First-principles data

At the PBEsol on HSE06 geometries level, the vacancy-Ge pair (V_Ga–Ge_Ga) in GaN (charge -1, spin 1/2, about Cs symmetry, nucleus: Ga with 4 N at 1.95 to 1.96 Å, 2.94 Å from the atom with the most spin) (remark: the isotropic part lacks core polarization) shows an isotropic ⁶⁹Ga hyperfine coupling a of -5.91 MHz and an axial ⁶⁹Ga hyperfine coupling b (A∥ = a + 2b) of 0.35 MHz.
At the r2SCAN-D4//ωB97X-D3(BJ) level, the gas-phase ion-pair formation e⁻ + WCp → W⁺ + Cp⁻ + e⁻ (remark: not checked against measurements; a ground state's spin is unsure; a structure keeps a stray imaginary mode) shows a thermochemical threshold energy at 0 K of 9.41 eV.
According to LAK on r2SCAN geometries, an In atom (bonded to 5 O; 3.88 Å from the defect) at interstitial H (charge -1; as a hydroxyl; nearest metals Zn at 2.5 Å, In at 2.5 Å, In at 2.5 Å, In at 2.7 Å and Zn at 2.9 Å) in amorphous In-Ga-Zn-O (In:Ga:Zn = 4:2:3) (remark: such values missed their lab check, which had only other elements; a learned potential made the glass; it may ionize in a larger cell; metals trap two of the electrons, and in HSE06 such forms are almost never as stable as charge +1) has a quadrupole coupling C_Q of ¹¹⁵In of 217 MHz.
At the r2SCAN with HSE06 band edges level, a substitutional As impurity at the Zr site in orthorhombic ordered Hf0.5Zr0.5O2 (space group Cmmm) (with the pure elements as reservoirs) (remark: not checked against measurements) shows a formation energy with Fermi level in mid gap of 8.38 eV and a most stable charge with Fermi level in mid gap of 1 e.
According to r2SCAN+rVV10+SOC, Ni on Te's site in free-standing monolayer 2H-MoTe2 (remark: such values missed their lab check) has a transition level above valence band (-1/-2) of 1.52 eV, a transition level below conduction band (-1/-2) of -0.48 eV and a transition level relative to the vacuum level (-1/-2) of -3.42 eV.
At the PBE0-D3(BJ)//ωB97X-D3(BJ) level, the gas-phase dissociative ionization e⁻ + Ga(O)Me → GaMe + O⁺ + 2 e⁻ (remark: not checked against measurements) shows a thermochemical threshold energy at 0 K of 18.09 eV.
At the harmonic transition-state theory on optB88-vdW//rev-vdW-DF2 level, the reaction C2H4* → 2 CH2* on Sc/Si-terminated ScSi(010) (axes c < a < b) (remark: the same calculation in rev-vdW-DF2 missed its lab check on barriers; the program warned about an electronic state) shows a log10 of the forward rate constant in s⁻¹ (200 °C) of -6.1, a log10 of the forward rate constant in s⁻¹ (300 °C) of -2.7, a log10 of the forward rate constant in s⁻¹ (400 °C) of -0.4, a log10 of the backward rate constant in s⁻¹ (300 °C, per site at unit coverages) of 3.3 and a log10 of the reaction probability per collision from the gas (300 °C) of -10.4.
At the HSE level, Li on Hf's site in monoclinic HfO2 (space group P21/c) (charge -2, spin 1/2, about C1 symmetry, nucleus: Li with 5 O at 1.93 to 2.27 Å, part of the defect, 2.18 Å from the atom with the most spin) (remark: this charge is never the stable one) shows an isotropic ⁷Li hyperfine coupling a of -1.69 MHz, an axial ⁷Li hyperfine coupling b (A∥ = a + 2b) of 2.16 MHz, a quadrupole coupling eQVzz/h of ⁷Li of -0.08 MHz and a net spin on the atom (in its Voronoi cell) of -0.003 electrons.
At the r²SCAN level, a regular O atom near the interface of amorphous HfO2 on amorphous In3GaZn2O8 (0.7 Å into the amorphous In3GaZn2O8 from interface 2, total charge +1, reaction: O-H → H on another O, sought towards the channel's middle) (remark: one path at one site in one model; the end is hardly a minimum; not checked against measurements) shows a reverse barrier of 0.02 eV and a reaction energy (final less initial state) of 0.22 eV.
According to r2SCAN+rVV10//rev-vdW-DF2, the reaction MoCp(CO)2(NO)* + O* → Mo(cyclo[CCHCHCHCH])(CO)2(NO)* + OH* on Mo(321) (remark: the same calculation in rev-vdW-DF2 missed its lab check) has an activation barrier from the separately adsorbed reactants of 2.11 eV.
At the r2SCAN+rVV10 level, the band of the skeletal bend at Al bonded to three F and three O (mixed with the symmetric Al-F stretch of F bonded to two Al; motion of the slab's own bonds; one mode per cell) on fluorinated α-Al2O3(0001), with 15.3 bridging F per nm² (1.4 nm² cell) (remark: less sure, as it couples to atoms that were held) shows a share of the named motion in the band of 45 %.
At the PBE0-D3(BJ)//ωB97X-D3(BJ) level, the gas-phase dissociation BH2Et → BH2 + C2H5 (remark: not checked against measurements) shows a bond dissociation energy at 0 K of 4.23 eV.
According to HISS, an O vacancy near the interface of amorphous Al2O3 on amorphous InGa3Zn2O8 (0.3 Å into the amorphous InGa3Zn2O8 from interface 1, at a site bonded to 1 Al + 1 Ga + 1 Zn, Fermi level at the VBM of amorphous InGa3Zn2O8, against O2 molecules) (remark: one site in one model; not checked against measurements) has a formation energy (charge 0) of 3.60 eV.
According to transition-state theory on optB88-vdW//r2SCAN+rVV10, MoCl5 adsorbed on a full inhibitor layer of butanethiol (bound by BuSH + OH* → C4H9S* + H2O; 5.6 per nm²), less one molecule per cell, on Cu2O(100) with 5.6 bridging OH/nm² (model of native copper oxide) (1.43 nm² cell) (remark: not checked against measurements; with estimated vibrations) has a Arrhenius activation energy of molecular desorption (400 °C) of 1.16 eV, a log10 of the rate constant of molecular desorption in s⁻¹ (250 °C) of 6.9, a log10 of the rate constant of molecular desorption in s⁻¹ (400 °C) of 9.5 and a log10 of the rate constant of molecular desorption in s⁻¹ (550 °C) of 11.0.
At the HSE level, a C dangling bond (backed by three Si) near the interface of SiO2 on the polar faces of 4H-SiC (0.8 Å into the 4H-SiC from interface 2, the C face, (000-1), of 4H-SiC against SiO2, total charge 0, reaction: C• + H2 → C-H + H) (remark: one path at one site in one model; the products have a lower arrangement; this method missed its lab check) shows a reverse barrier of 0.19 eV and a reaction energy (final less initial state) of -0.15 eV.
At the LAK on r2SCAN geometries level, an O atom (bonded to 2 In and 1 Zn; to 2 In and 2 Zn without the defect; 3.06 Å from the defect) at interstitial H (charge -1; as a hydroxyl; nearest metals In at 2.5 Å, Zn at 2.6 Å, Ga at 2.6 Å, In at 2.6 Å and In at 3.0 Å) in amorphous In-Ga-Zn-O (In:Ga:Zn = 2:1:1) (remark: such values missed their lab check; a learned potential made the glass; it may ionize in a larger cell; metals trap two of the electrons, and in HSE06 such forms are almost never as stable as charge +1; includes a lasting rearrangement of the glass) shows a quadrupole coupling C_Q of ¹⁷O of 3.97 MHz.
According to PBE0-D3(BJ)/SMD//B3LYP-D4 with 12 explicit outer waters, the aqueous equilibrium [Ge(OH)5]⁻ + C6H6O2 ⇌ [Ge(C6H4O2)(OH)3]⁻ + 2 H2O (ligand, in any protonation state: catecholate) (remark: not checked against measurements, and ωB97M-V/SMD's mean absolute error on binding constants is 1.8 log units) has a log10 of the equilibrium constant at 25 °C of 7.6.
At the r²SCAN level, an In atom (bonded to 6 O; 3.61 Å from the defect) at an O vacancy (charge 0; the missing O was bonded to 4 In; nearest metals In at 1.9 Å, In at 2.0 Å, In at 2.6 Å, In at 2.6 Å and In at 3.6 Å) in amorphous In-Ga-Zn-O (In:Ga:Zn = 3:1:1) (remark: not checked against measurements; a learned potential made the glass; with the core hole its sign may differ) shows an initial-state In 1s binding-energy shift (relative to its element's mean in the defect-free film) of 0.14 eV and an initial-state In 1s binding-energy shift (relative to the same atom without the defect) of 0.23 eV.
At the r²SCAN level, a Ga atom (bonded to 4 O; 2.83 Å from the defect) at interstitial H (charge -1; as H on metal; nearest metals Zn at 1.6 Å, Zn at 1.8 Å, Ga at 2.8 Å, Ga at 2.9 Å and Ga at 3.1 Å) in amorphous Ga-Zn-O with Ga:Zn = 1:2 (remark: such values missed their lab check; a learned potential made the glass; usually not the lowest form at this charge) shows a quadrupole coupling C_Q of ⁷¹Ga of 27.4 MHz and a field-gradient asymmetry η of 0.88.
At the r2SCAN-D4//PBE0-D3(BJ) level, the gas-phase reaction PH2(OH) → PH + H2O (remark: not checked against measurements; the products need a change of spin) shows an activation enthalpy at 298 K (one step) of 260.6 kJ/mol.
At the r²SCAN level, an O atom (neighbours Zn at 1.95 Å (which has 3 O), Zn at 1.96 Å (4 O), Zn at 2.10 Å (4 O), Zn at 2.17 Å (5 O); 2.36 Å from the defect) at an O vacancy (charge +1; the missing O was bonded to 1 Ga and 2 Zn; nearest metals Zn at 1.5 Å, Zn at 1.8 Å, Ga at 2.9 Å, Zn at 3.0 Å and Zn at 3.5 Å) in amorphous Ga-Zn-O with Ga:Zn = 1:5 (remark: a learned potential made the glass; it may ionize in a larger cell; this form is never the stable one in HSE06) shows a net s spin on the atom (in its PAW sphere) of 0.007 electrons and a net p spin on the atom (in its PAW sphere) of 0.056 electrons.
At the r2SCAN+rVV10//rev-vdW-DF2 level, the reaction Ir(C2H4)* → Ir* + C2H4* on Ir(111) precovered with 3.9 CO per nm² (1.03 nm² cell) (remark: this method puts whole depositions too far uphill) shows a reaction energy (each species adsorbed separately) of 1.11 eV.
According to RPBE//r2SCAN+rVV10, the etch step (*Si)2(*SiH)SiF + HF(g) → (*Si)2SiF2 + *SiH2 (HF breaking the Si-Si dimer bond; biaxially strained by -2%) on Si(100)-(2×1):H with one H on each dimer atom (1.14 nm² cell) (remark: r2SCAN+rVV10 missed its lab check on barriers) has an activation barrier (from the adsorbed state) of 1.49 eV, a transition-state energy (relative to the separated reactants) of 1.44 eV and a reverse barrier of 2.32 eV.
According to r2SCAN on HSE06 geometries, a substitutional vanadium impurity at the Si site in quartz (SiO2) (space group P3_221) (charge 0, spin 1/2, about C2 symmetry, nucleus: O with 1 Si at 1.61 Å and 1 V at 1.77 Å, 1.77 Å from the atom with the most spin, mean of 2 alike) has a quadrupole coupling eQVzz/h of ¹⁷O of -3.34 MHz and a net spin on the atom (in its Voronoi cell) of 0.021 electrons.
According to B2GP-PLYP-D3(BJ)//ωB97X-D3(BJ), the gas-phase dissociative ionization e⁻ + MoCp(allyl) → Mo(allyl)⁺ + Cp + 2 e⁻ (remark: not checked against measurements; a ground state's spin is unsure) has a thermochemical threshold energy at 0 K of 10.47 eV.
At the ωB97M-V/C-PCM//B3LYP-D4 level, OH⁻-induced Ge–Ge cleavage of GeH(GeH3)2-GeH3 in water (cluster model for Ge) (3 further explicit waters, etchant at 1 mol/L, direct path with no adduct) (remark: this method missed its lab check; the change with temperature is unreliable; ωB97M-V's barriers for Ge and SiGe are far above those from measured etch rates) shows a log10 of the Eyring rate per bond in s⁻¹ (80 °C, 1 mol/L of etchant) of -4.3.
According to r2SCAN+rVV10 on rescaled rev-vdW-DF2 geometries, Ag in place of one Si atom 0.4 Å below the Si-terminated TaSi2(10-12) surface (remark: the same calculation in rev-vdW-DF2 missed its lab check on pure metals) has a substitution energy (Ag taken from solid Ag, Si returned to solid Si) of 1.30 eV and a segregation energy (from the like site 4.2 Å deep, negative if this site is favored) of -1.22 eV.
According to rev-vdW-DF2, surface-bound CH2CO on IrSi (011) in the b < a < c axis setting, Si-terminated has a shortest bond from adsorbate C to surface Si of 2.04 Å, a shortest bond from adsorbate C to surface Ir of 2.01 Å, a shortest bond from adsorbate O to surface Si of 1.78 Å, a C-H bond length within the adsorbate of 1.10 Å, a C-C bond length within the adsorbate of 1.45 Å and a C-O bond length within the adsorbate of 1.33 Å.
According to r²SCAN, an In atom (bonded to 6 O; 3.44 Å from the defect) at interstitial H (charge +1; as a hydroxyl; nearest metals In at 2.5 Å, Ga at 2.6 Å, Ga at 2.7 Å, Zn at 2.7 Å and In at 3.0 Å) in InGaZnO4 in the amorphous phase (remark: not checked against measurements; a learned potential made the glass; without the cell's charged background, about 0.2 eV higher per unit of positive charge; with the core hole its sign may differ) has an initial-state In 1s binding-energy shift (relative to its element's mean in the defect-free film) of -0.09 eV and an initial-state In 1s binding-energy shift (relative to the same atom without the defect) of 0.09 eV.
At the r²SCAN level, an O atom (bonded to 1 In and 4 Zn at 1.91 to 2.31 Å) in amorphous In-Zn-O with In:Zn = 1:5 (defect-free, quenched sample 2) (remark: such values missed their lab check; a learned potential made the glass) shows a quadrupole coupling C_Q of ¹⁷O of 2.52 MHz and a field-gradient asymmetry η of 0.66.
According to LAK ΔSCF on r2SCAN geometries, a Ga atom (with a share of the trapped electrons; neighbours O at 1.86, 1.89 and 1.97 Å; nearest metal Ga at 2.58 Å; 1.31 Å from the defect) at an O vacancy (charge 0; the missing O was bonded to 2 Ga and 1 Zn; nearest metals Ga at 1.3 Å, Ga at 1.3 Å, Zn at 3.0 Å, Zn at 3.0 Å and Zn at 3.5 Å) in amorphous In-Ga-Zn-O (In:Ga:Zn = 1:3:6) (remark: not checked against measurements; a learned potential made the glass; includes a lasting rearrangement of the glass) has a core-level Ga 2p binding-energy shift (relative to its element's mean in the defect-free film) of -0.49 eV.
At the optB88-vdW//rev-vdW-DF2 level, the (011) surface plane of orthorhombic PtSi (space group Pnma) (outer planes as cut: Si2/Si2/Pt2/Pt2 at depths of 0.0/1.0/1.9/2.2 Å, axes: 5.7 × 3.6 × 6.0 Å) (remark: not checked against measurements; the surface reconstructs far from this termination) shows a work function of 4.46 eV. As measured, PtSi (Pnma) has a work function of 5.4 eV (300 K).